formula; space group; theory; result
Cl9Cs3Lu2; R-3c; r2SCAN+rVV10; "occupation n_5p per Cs atom 6.0; occupied Cs 5p band center relative to the valence band maximum -5.74 eV; occupation n_5d per Lu atom 1.8; occupation n_4f per Lu atom 14; occupied Lu 4f band center relative to the valence band maximum -2.44 eV; occupation n_3p per Cl atom 5.5"
C15Re5Tb12; P-62m; r²SCAN; "occupation n_5d per Tb atom 2.0; DOS-weighted average of E − EF over occupied Tb 5d states -3.34 eV; occupation n_5d per Re atom 5.6; DOS-weighted average of E − EF over occupied Re 5d states -3.57 eV; occupation n_2p per C atom 3.2; DOS-weighted average of E − EF over occupied C 2p states -3.88 eV"
C2GeNb4Sb; P-6m2; r²SCAN; "occupation n_2p per C atom 3.2; DOS-weighted average of E − EF over occupied C 2p states -4.62 eV; occupation n_5s per Sb atom 1.5; DOS-weighted average of E − EF over occupied Sb 5s states -10.35 eV; occupation n_5p per Sb atom 3.4; DOS-weighted average of E − EF over occupied Sb 5p states -4.07 eV"
C8H6N2O2; P-1; r2SCAN+rVV10; "occupation n_2p per C atom 2.5; occupied C 2p band center relative to the valence band maximum -5.32 eV; occupation n_1s per H atom 0.6; occupied H 1s band center relative to the valence band maximum -6.90 eV; occupation n_2p per O atom 4.4; occupied O 2p band center relative to the valence band maximum -4.31 eV"
Cl5NpTl; C2/c; r2SCAN+U; "occupation n_6s per Tl atom 2.0; occupied Tl 6s band center relative to the valence band maximum -2.86 eV; occupation n_6p per Tl atom 0.6; occupation n_6d per Np atom 2.1; occupation n_5f per Np atom 3.8; occupied Np 5f band center relative to the valence band maximum -1.01 eV"
CuFeGa2Pt4; P4/mmm; r²SCAN; "occupation n_4s per Ga atom 1.2; DOS-weighted average of E − EF over occupied Ga 4s states -7.87 eV; occupation n_4p per Ga atom 2.4; DOS-weighted average of E − EF over occupied Ga 4p states -4.71 eV"
NbF4; I4/mmm; r2SCAN+rVV10; "occupation n_4d per Nb atom 2.5; occupied Nb 4d band center relative to the valence band maximum -5.36 eV; occupation n_2p per F atom 5.5; occupied F 2p band center relative to the valence band maximum -6.51 eV"
Zr3Ni2PdAl3; P-62m; r²SCAN; "occupation n_4d per Zr atom 3.1; DOS-weighted average of E − EF over occupied Zr 4d states -2.31 eV; occupation n_3d per Ni atom 8.8; DOS-weighted average of E − EF over occupied Ni 3d states -2.36 eV; occupation n_4d per Pd atom 9.3; DOS-weighted average of E − EF over occupied Pd 4d states -4.43 eV"
C10H6Cl6CuN2; C2/c; r2SCAN+rVV10; "occupation n_1s per H atom 0.7; occupied H 1s band center relative to the valence band maximum -6.31 eV; occupation n_3p per Cl atom 5.2; occupied Cl 3p band center relative to the valence band maximum -2.58 eV"
Ba2Sr5; C2/m; r²SCAN; "occupation n_5p per Ba atom 6.0; DOS-weighted average of E − EF over occupied Ba 5p states -14.62 eV"
PS3Ti3; I4132; r²SCAN; "occupation n_3d per Ti atom 2.8; DOS-weighted average of E − EF over occupied Ti 3d states -3.25 eV; occupation n_3p per P atom 3.8; DOS-weighted average of E − EF over occupied P 3p states -4.49 eV; occupation n_3p per S atom 4.6; DOS-weighted average of E − EF over occupied S 3p states -4.05 eV"
Cs3InSe3; C2/m; r2SCAN+rVV10; "occupation n_5p per Cs atom 6.0; occupied Cs 5p band center relative to the valence band maximum -7.93 eV; occupation n_5s per In atom 1.0; occupied In 5s band center relative to the valence band maximum -5.23 eV; occupation n_5p per In atom 1.7; occupation n_4p per Se atom 5.0"